r²SCAN+rVV10 run on bare W(110), Mo atom (in ClMo; bonded to Cl, and to 4 W of the surface) of the adsorbed product of the step MoCl3* → MoCl2* + Cl* (earlier: MoCl5 dissociates at its bond to Cl, then the fragment gives Cl to the face), coverage 0.88 per nm² (remark: one Cl had left the Mo atom beforehand, which the equation doesn't show; the product may have lower forms) finished: bond length Mo-Cl = 2.66 Å, shortest bond length Mo-W (to the surface) = 2.48 Å, longest bond length Mo-W (to the surface) = 3.06 Å, height above the adsorbate-free surface's top heavy atom = 1.9 Å